Simulation summary

Within ωB97M-V//ωB97X-D3(BJ), the gas-phase abstraction ScCp2Cl + H → ScCp2 + HCl is found to have an Eckart tunnelling correction κ for the highest-energy TS at 100 °C of 1, an Eckart tunnelling correction κ for the highest-energy TS at 200 °C of 1, an Eckart tunnelling correction κ for the highest-energy TS at 300 °C of 1 and an Eckart tunnelling correction κ for the highest-energy TS at 400 °C of 1.
Within ωB97M-V//ωB97X-D3(BJ), the gas-phase reaction MoH2Cp2 + SiCl(OSiH3)3 → MoHCp2Cl + SiH(OSiH3)3 (second reactant: a molecular model of a chloride; surface modeled: silica) is found to have an Eckart tunnelling correction κ for the highest-energy TS at 100 °C of 1, an Eckart tunnelling correction κ for the highest-energy TS at 200 °C of 1, an Eckart tunnelling correction κ for the highest-energy TS at 300 °C of 1 and an Eckart tunnelling correction κ for the highest-energy TS at 400 °C of 1.
the gas-phase reaction of Co(acac)2 with SiH2Cl2 to form Co(SiHCl2)(acac) and acetylacetone (Hacac) (Hacac: acetylacetone (enol), acac: acetylacetonate) was studied in ωB97M-V//ωB97X-D3(BJ), where its Eckart tunnelling correction κ for the highest-energy TS at 100 °C equals 1, its Eckart tunnelling correction κ for the highest-energy TS at 200 °C equals 1, its Eckart tunnelling correction κ for the highest-energy TS at 300 °C equals 1 and its Eckart tunnelling correction κ for the highest-energy TS at 400 °C equals 1.
Within ωB97M-V//ωB97X-D3(BJ), the gas-phase abstraction SnCl2 + CH3 → SnCl + CH3Cl is found to have an Eckart tunnelling correction κ for the highest-energy TS at 100 °C of 1.5, an Eckart tunnelling correction κ for the highest-energy TS at 200 °C of 1.3, an Eckart tunnelling correction κ for the highest-energy TS at 300 °C of 1.2 and an Eckart tunnelling correction κ for the highest-energy TS at 400 °C of 1.1.
the gas-phase abstraction W(CH3)6 + H → W(CH2)(CH3)5 + H2 was studied in ωB97M-V//ωB97X-D3(BJ), where its Eckart tunnelling correction κ for the highest-energy TS at 100 °C equals 3.8, its Eckart tunnelling correction κ for the highest-energy TS at 200 °C equals 2.3, its Eckart tunnelling correction κ for the highest-energy TS at 300 °C equals 1.8 and its Eckart tunnelling correction κ for the highest-energy TS at 400 °C equals 1.5.
the gas-phase protolysis BBr3 + (CH3)2NNH2 → BBr2NHN(CH3)2 + HBr was studied in ωB97M-V//ωB97X-D3(BJ), where its Eckart tunnelling correction κ for the highest-energy TS at 100 °C equals 1, its Eckart tunnelling correction κ for the highest-energy TS at 200 °C equals 1, its Eckart tunnelling correction κ for the highest-energy TS at 300 °C equals 1 and its Eckart tunnelling correction κ for the highest-energy TS at 400 °C equals 1.
Within ωB97M-V//ωB97X-D3(BJ), the gas-phase insertion SiF4 + GeH2 → GeH2FSiF3 is found to have an Eckart tunnelling correction κ for the highest-energy TS at 100 °C of 1, an Eckart tunnelling correction κ for the highest-energy TS at 200 °C of 1, an Eckart tunnelling correction κ for the highest-energy TS at 300 °C of 1 and an Eckart tunnelling correction κ for the highest-energy TS at 400 °C of 1.
Within ωB97M-V//ωB97X-D3(BJ), the bimolecular gas-phase exchange BBr(CH2CH3)2 + Zn(C2H5)2 → B(CH2CH3)3 + Zn(C2H5)Br is found to have an Eckart tunnelling correction κ for the highest-energy TS at 100 °C of 1, an Eckart tunnelling correction κ for the highest-energy TS at 200 °C of 1, an Eckart tunnelling correction κ for the highest-energy TS at 300 °C of 1 and an Eckart tunnelling correction κ for the highest-energy TS at 400 °C of 1.
the gas-phase oxidative addition of CH3CH2I to Ni(PF3)3 to form Ni(C2H5)I(PF3)3 was studied in ωB97M-V//ωB97X-D3(BJ), where its Eckart tunnelling correction κ for the highest-energy TS at 100 °C equals 1.1, its Eckart tunnelling correction κ for the highest-energy TS at 200 °C equals 1.1, its Eckart tunnelling correction κ for the highest-energy TS at 300 °C equals 1 and its Eckart tunnelling correction κ for the highest-energy TS at 400 °C equals 1.
Within ωB97M-V//ωB97X-D3(BJ), the reaction of Zr(OH)3Cl with H2O to form Zr(OH)4 and HCl in the gas phase is found to have an Eckart tunnelling correction κ for the highest-energy TS at 100 °C of 1, an Eckart tunnelling correction κ for the highest-energy TS at 200 °C of 1, an Eckart tunnelling correction κ for the highest-energy TS at 300 °C of 1 and an Eckart tunnelling correction κ for the highest-energy TS at 400 °C of 1.
Within ωB97M-V//ωB97X-D3(BJ), the gas-phase oxidative addition Ru(Me-amd)2(CO) + N2H4 → Ru(Me-amd)2(NH2)2(CO) (Me-amd: N,N'-dimethylacetamidinate) (remark: spin-contaminated) is found to have an Eckart tunnelling correction κ for the highest-energy TS at 100 °C of 11, an Eckart tunnelling correction κ for the highest-energy TS at 200 °C of 3.5, an Eckart tunnelling correction κ for the highest-energy TS at 300 °C of 2.2 and an Eckart tunnelling correction κ for the highest-energy TS at 400 °C of 1.7.
the reaction of SiF3OH with H2O to form SiF2(OH)2 and HF in the gas phase was studied in ωB97M-V//ωB97X-D3(BJ), where its Eckart tunnelling correction κ for the highest-energy TS at 100 °C equals 1.4, its Eckart tunnelling correction κ for the highest-energy TS at 200 °C equals 1.2, its Eckart tunnelling correction κ for the highest-energy TS at 300 °C equals 1.2 and its Eckart tunnelling correction κ for the highest-energy TS at 400 °C equals 1.1.
the gas-phase reaction between BCl3 and GeH3 yielding BCl2 and GeH3Cl by abstraction was studied in ωB97M-V//ωB97X-D3(BJ), where its Eckart tunnelling correction κ for the highest-energy TS at 100 °C equals 1, its Eckart tunnelling correction κ for the highest-energy TS at 200 °C equals 1, its Eckart tunnelling correction κ for the highest-energy TS at 300 °C equals 1 and its Eckart tunnelling correction κ for the highest-energy TS at 400 °C equals 1.
Within ωB97M-V//ωB97X-D3(BJ), the gas-phase protolysis Ti(CH3O)3Cl + CH3OH → Ti(CH3O)4 + HCl is found to have an Eckart tunnelling correction κ for the highest-energy TS at 100 °C of 1, an Eckart tunnelling correction κ for the highest-energy TS at 200 °C of 1, an Eckart tunnelling correction κ for the highest-energy TS at 300 °C of 1 and an Eckart tunnelling correction κ for the highest-energy TS at 400 °C of 1.
the bimolecular gas-phase exchange TaF5 + In(CH3)3 → Ta(CH3)F4 + In(CH3)2F was studied in ωB97M-V//ωB97X-D3(BJ), where its Eckart tunnelling correction κ for the highest-energy TS at 100 °C equals 1, its Eckart tunnelling correction κ for the highest-energy TS at 200 °C equals 1, its Eckart tunnelling correction κ for the highest-energy TS at 300 °C equals 1 and its Eckart tunnelling correction κ for the highest-energy TS at 400 °C equals 1.
the reaction of SiF4 with CH3CH(CH3)OH to form SiF3OCH(CH3)2 and HF in the gas phase was studied in ωB97M-V//ωB97X-D3(BJ), where its Eckart tunnelling correction κ for the highest-energy TS at 100 °C equals 1.5, its Eckart tunnelling correction κ for the highest-energy TS at 200 °C equals 1.3, its Eckart tunnelling correction κ for the highest-energy TS at 300 °C equals 1.2 and its Eckart tunnelling correction κ for the highest-energy TS at 400 °C equals 1.1.
the gas-phase protolysis Ti(N(CH3)2)4 + (CH3)3CNH2 → Ti((CH3)3CNH)(N(CH3)2)3 + HN(CH3)2 was studied in ωB97M-V//ωB97X-D3(BJ), where its Eckart tunnelling correction κ for the highest-energy TS at 100 °C equals 2.9, its Eckart tunnelling correction κ for the highest-energy TS at 200 °C equals 1.9, its Eckart tunnelling correction κ for the highest-energy TS at 300 °C equals 1.6 and its Eckart tunnelling correction κ for the highest-energy TS at 400 °C equals 1.4.
Within ωB97M-V//ωB97X-D3(BJ), the gas-phase protolysis TiCpCl3 + HBr → TiCpBrCl2 + HCl is found to have an Eckart tunnelling correction κ for the highest-energy TS at 100 °C of 1.1, an Eckart tunnelling correction κ for the highest-energy TS at 200 °C of 1, an Eckart tunnelling correction κ for the highest-energy TS at 300 °C of 1 and an Eckart tunnelling correction κ for the highest-energy TS at 400 °C of 1.
Within ωB97M-V//ωB97X-D3(BJ), the gas-phase oxidative addition RuCl2(CO)2 + CH4 → RuH(CH3)Cl2(CO)2 is found to have an Eckart tunnelling correction κ for the highest-energy TS at 100 °C of 1.1, an Eckart tunnelling correction κ for the highest-energy TS at 200 °C of 1, an Eckart tunnelling correction κ for the highest-energy TS at 300 °C of 1 and an Eckart tunnelling correction κ for the highest-energy TS at 400 °C of 1.
the gas-phase abstraction Rh(EtCp)(chd) + CH3 → Rh(cyclo[C(CH2CH2)CHCHCHCH])(chd) + CH4 (chd: 1,3-cyclohexadiene) was studied in ωB97M-V//ωB97X-D3(BJ), where its Eckart tunnelling correction κ for the highest-energy TS at 100 °C equals 15, its Eckart tunnelling correction κ for the highest-energy TS at 200 °C equals 4.7, its Eckart tunnelling correction κ for the highest-energy TS at 300 °C equals 2.8 and its Eckart tunnelling correction κ for the highest-energy TS at 400 °C equals 2.1.
Within ωB97M-V//ωB97X-D3(BJ), the bimolecular gas-phase exchange VCl4 + Al(C2H5)3 → V(C2H5)Cl3 + Al(C2H5)2Cl is found to have an Eckart tunnelling correction κ for the highest-energy TS at 100 °C of 1, an Eckart tunnelling correction κ for the highest-energy TS at 200 °C of 1, an Eckart tunnelling correction κ for the highest-energy TS at 300 °C of 1 and an Eckart tunnelling correction κ for the highest-energy TS at 400 °C of 1.
Within ωB97M-V//ωB97X-D3(BJ), the gas-phase abstraction Sc(Me-amd)Cp2 + H → Sc(CH3NC(CH3)NCH2)Cp2 + H2 (Me-amd: N,N'-dimethylacetamidinate) is found to have an Eckart tunnelling correction κ for the highest-energy TS at 100 °C of 2, an Eckart tunnelling correction κ for the highest-energy TS at 200 °C of 1.5, an Eckart tunnelling correction κ for the highest-energy TS at 300 °C of 1.3 and an Eckart tunnelling correction κ for the highest-energy TS at 400 °C of 1.2.